Computed values

ordered Ti2In0.5Ga0.5(100) in C2/m, 13.5 Å film; LDA (remark: doubtful: it includes the strain energy of another functional's geometry); surface energy: 2.62 J/m²
Sc6Ir5Pt(010) in Cmmm, 13.3 Å film; PBEsol; surface energy: 2.10 J/m²
Hf2Ti4In3 in C2/m, (100) surface, 6.9 Å film; vdW-DF-cx (remark: doubtful: it includes the strain energy of another functional's geometry); surface energy: 1.99 J/m²
In4GaAs3Sb2(010) in Cm, 4.4 Å film; r²SCAN; surface energy: 0.41 J/m²
TlBr (thallium monobromide) in P63/mmc, (10-10) surface, 11.6 Å film; sX-LDA (remark: doubtful: it includes the strain energy of another functional's geometry); surface energy: 0.15 J/m²
VMo4GeSi2(101) in I4/mcm, 10.8 Å film; PET-OMat-S (machine-learned potential); surface energy: 2.03 J/m²
Hf2Mo2C3 in C2/m, (110) surface, 9.0 Å film; PBEsol; surface energy: 3.11 J/m²
Nb2Pd(101) in I4/mcm, 4.0 Å film; r²SCAN; surface energy: 2.05 J/m²
YZrP2(10-10) in R-3m, 7.7 Å film; HSE06 (remark: doubtful: it includes the strain energy of another functional's geometry); surface energy: 2.02 J/m²
Zr4NS(100) in I41md, 7.9 Å film; HISS (remark: doubtful: it includes the strain energy of another functional's geometry); surface energy: 1.70 J/m²
K2Na2HgAs2(11-20) in R-3m, 10.6 Å film; r²SCAN; surface energy: 0.29 J/m²
SrAs2O6 in P63/mcm, (10-11) surface, 3.9 Å film; HSE03 (remark: doubtful: it includes the strain energy of another functional's geometry); surface energy: 0.61 J/m²
RhO2 (rhodium(IV) oxide) in Pa-3, (110) surface, 10.2 Å film; HSE06 (remark: doubtful: it includes the strain energy of another functional's geometry); surface energy: 1.74 J/m²
SrAg2GaGe(100) in I4mm, 9.0 Å film; r²SCAN (remark: doubtful: it includes the strain energy of another functional's geometry); surface energy: 0.92 J/m²
CaPt2Ga2(100) in I4/mmm, 8.2 Å film; PBEsol; surface energy: 1.15 J/m²
Nb3N2 in R-3c, (10-11) surface, 4.3 Å film; r²SCAN; surface energy: 2.40 J/m²
Y6GeTe3Se2 in C2/m, (010) surface, 12.4 Å film; HSE06 (remark: doubtful: it includes the strain energy of another functional's geometry); surface energy: 0.80 J/m²
MgAg3(0001) in P63/mmc, 4.7 Å film; AM05 (remark: doubtful: it includes the strain energy of another functional's geometry); surface energy: 0.99 J/m²
BaNi2Si(100) in Pmmn, 8.0 Å film; MACE-MPA-0 (machine-learned potential); surface energy: 0.97 J/m²
NbRu2Fe(110) in P4/mmm, 6.6 Å film; optB86b-vdW+SOC (remark: doubtful: it includes the strain energy of another functional's geometry); surface energy: 2.58 J/m²
NaHgF3(11-20) in R3c, 11.7 Å film; LDA (remark: doubtful: it includes the strain energy of another functional's geometry); surface energy: 0.43 J/m²
AgIn4(110) in I4/mmm, 4.6 Å film; LDA (remark: doubtful: it includes the strain energy of another functional's geometry); surface energy: 0.67 J/m²
MoRh2(100) in Pnma, 7.1 Å film; PET-OMat-S (machine-learned potential); surface energy: 2.51 J/m²
Zr3TaSi2(110) in Fmm2, 6.8 Å film; rMS-RPBEl (remark: doubtful: it includes the strain energy of another functional's geometry); surface energy: 2.24 J/m²
CuPtSb(001) in Cmce, 6.4 Å film; r²SCAN; surface energy: 1.25 J/m²
Ca2CdO3 in Immm, (001) surface, 15.0 Å film; PBEsol; surface energy: 1.52 J/m²
monoclinic indium orthoniobate(010), 5.8 Å film; MACE-MPA-0 (machine-learned potential); surface energy: 0.72 J/m²
TaV5W6(001) in Immm, 6.5 Å film; SevenNet-l3i5 (machine-learned potential); surface energy: 3.50 J/m²
Ta2TiSiC4(11-20) in P3m1, 6.5 Å film; PET-OMAD-S (machine-learned potential); surface energy: 2.13 J/m²
CaIr2O6 in P-31m, (11-20) surface, 7.9 Å film; PBEsol (remark: doubtful); surface energy: 1.28 J/m²
BaC2 (barium dicarbide) in C2/c, (010) surface, 4.7 Å film; r²SCAN; surface energy: 0.62 J/m²
LaPdCuSn2(100) in P4/nmm, 6.7 Å film; PBEsol; surface energy: 1.18 J/m²